PbGeAs₂ [R3m, rhombohedral] was studied in PET-OMAD-S (machine-learned potential) (remark: doubtful: it includes the strain energy of another functional's geometry), where its E_f equals 0.11 eV/atom.
MnB₂ [P6/mmm, hexagonal] was studied in DFT-PBE (remark: not the ground state), where its total magnetic moment per atom equals 0.60 μ_B/atom. In the lab, MnB2 (P6/mmm) shows a saturation moment per atom of 0.0833 μB (AlB2 type, bulk magnetic measurements).
HfZr₂GeO₈ [P4̄m2, tetragonal] was studied in DFT-r2SCAN, where its calculated E_g (direct) equals 1.539 eV.
Pd₃P₂S₈ [P3̄m1, trigonal] ((0001) biaxial strain, ε = -1.5%) was studied in PBE+D3(BJ), where its wavenumber of the lowest-lying optical phonon at the Brillouin zone centre (negative if imaginary) equals 78.74 cm^-1, its one-third of the trace of the high-frequency dielectric tensor equals 7.423 and its mean long-wavelength refractive index equals 2.724.
Within PET-MAD-S 1.6 (machine-learned potential), GeBi₂SeTe₃ [R3m, rhombohedral] (remark: doubtful: it includes the strain energy of another functional's geometry) is found to have an E_f of 0.01 eV/atom.
Ge₅SiN₈ [F4̄3m, cubic] was studied in HSE06@PBE, where its calculated E_g (direct) equals 3.172 eV.
Within GFN1-xTB (tight binding), CSi₇ [P3m1, trigonal] (6 GPa) is found to have a density of states within about 0.2 eV of the Fermi energy of 0.058 states/eV per atom.
Within DFT-r2SCAN, C15 SrIr₂ is found to have a density of states within about 0.2 eV of the Fermi energy of 0.959 states/eV per atom.
Within DFT-r2SCAN, BaSnZr₂O₆ [Pmm2, orthorhombic] ((001) biaxial strain, ε = -0.5%) is found to have an average volume per atom of 14.7 Å^3/atom.
Within DFT-PBE, Ir₅Rh₅Ni₂B₃ [Pmma, orthorhombic] is found to have an average volume per atom of 12.3 Å^3/atom.
MnRuAs [P6̄2m, hexagonal] was studied in DFT-PBE, where its density of states within about 0.2 eV of the Fermi energy equals 0.492 states/eV per atom, its spin polarisation of the electronic states near the Fermi level equals -31.64 % and its maximum local spin moment equals 3.531 Bohr magnetons.
Within DFT (LDA), InCuS [Cmme, orthorhombic] is found to have a calculated band gap of 0.00 eV.
Within Tersoff (force field), GaAs is found to have a Voigt–Reuss–Hill shear modulus of 38.61 GPa, an aggregate Young's modulus Y (VRH) of 98.58 GPa and an energy relative to wurtzite of 0.00 meV atom⁻¹. Experimentally, it has a shear modulus of 47 GPa (polycrystal, 298 K) and a Young's modulus of 116 GPa.
Within DFT-r2SCAN, VCo₆PO₁₂ [P1, triclinic] is found to have a total magnetic moment per atom of 0.80 μ_B/atom.
Sr2TiRuO6 [P4/mmm] (+2.4% biaxial strain in the (001) plane) was studied in DFT-PBEsol, where its unit cell dimension a equals 3.977 angstrom, its c-axis lattice parameter equals 7.734 angstrom, its D_calc equals 5.703 g/cm³, its average nearest-neighbor distance equals 2.113 angstrom, its shortest O–X distance (X in the first shell) equals 1.905 angstrom and its longest center-to-vertex distance in the O coordination polyhedron equals 1.989 angstrom.
KScTi₂O₆ [Amm2, orthorhombic] was studied in DFT-r2SCAN, where its harmonic average of the effective mass of holes over crystal directions equals 1.603 mₑ.
Hf4CN2 [Cmme] was studied in PW91, where its calculated band gap equals 0.00 eV.
Within PBE+D3(BJ), WMoS₂Te₂ [P6̄m2, hexagonal] (6 GPa) is found to have an average volume per atom of 18.8 Å^3/atom.
Within SevenNet-l3i5 (machine-learned potential), HfRe₂ [P6₃/mmc, hexagonal] ((0001) biaxial strain, ε = +0.75%) is found to have a wavenumber of the lowest-lying optical phonon at the Brillouin zone centre (negative if imaginary) of 57.47 cm^-1.
Ga₈P₇Sb [Cm, monoclinic] was studied in SCAN, where its calculated band gap equals 0.72 eV.
Within vdW-DF2, Ni₃Sn₃In [Cm, monoclinic] is found to have a density of states within about 0.2 eV of the Fermi energy of 0.608 states/eV per atom.
Within SevenNet-l3i5 (machine-learned potential), PtNi₃Si₄ [Pmc2₁, orthorhombic] (uniaxial strain ε = +1% along [100]) is found to have an average volume per atom of 12.9 Å^3/atom.
Within DFT-r2SCAN, Ti₂Te₃ [P3̄1c, trigonal] (uniaxial strain ε = -0.8% along [0001]) is found to have an average volume per atom of 25.3 Å^3/atom.
tetragonal NaNbO₃ [P4/mbm, tetragonal] was studied in DFT (LDA) (remark: doubtful: it includes the strain energy of another functional's geometry), where its ΔE (vs. Cmcm phase) equals 5.30 meV atom⁻¹.
HfPtSiP [P4/nmm, tetragonal] was studied in DFT-PBEsol, where its density of states within about 0.2 eV of the Fermi energy equals 0.425 states/eV per atom.
In₃AlP₂As₂ [Cm, monoclinic] was studied in GW (G0W0@PBE), where its calculated band gap equals 1.26 eV.
Within PET-OMat-S (machine-learned potential), Zr2Fe [I4/mcm] (+1.5% uniaxial strain along [100], other dimensions held) (remark: without LO-TO splitting) is found to have a top zone-centre optical mode of 211 cm^-1.
Within DFT-r2SCAN, CrZrCN [R3m, rhombohedral] (remark: not the ground state; doubtful: it includes the strain energy of another functional's geometry) is found to have an E_f of -0.93 eV/atom.
Ba2PbGeO6 [P4/mmm] was studied in MACE-MPA-0 (machine-learned potential) (remark: without LO-TO splitting), where its top zone-centre optical mode equals 633 cm^-1.
ScLuTa₂O₈ [Imm2, orthorhombic] was studied in DFT (LDA), where its average electron effective mass equals 0.96 mₑ.
KMgBiH₆ [P3m1, trigonal] was studied in DFT (LDA), where its calculated band gap equals 2.16 eV.
Within DFT-PBE, ideal β-cristobalite GeO₂ is found to have a D_calc of 2.719 g/cm³, an average nearest-neighbor distance of 1.731 angstrom, a unit cell dimension a of 7.996 angstrom and a mean bond length between the Ge site and its 4 nearest neighbours of 1.731 angstrom. In the lab, GeO2 (argutite, P42/mnm) shows a density of 6.28 g/cm³ (from X-ray cell).